{"compound": "Zn2Hg4Se5Te", "space_group": "No. 156", "method": "PET-OMAD-S (machine-learned potential)", "enthalpy of formation [eV per atom]": -0.29}
{"compound": "Sr2CuZnO4", "space_group": "P4/mmm", "method": "r2SCAN", "softest optical mode frequency at q = 0 (negative if unstable) [1/cm]": 62.72}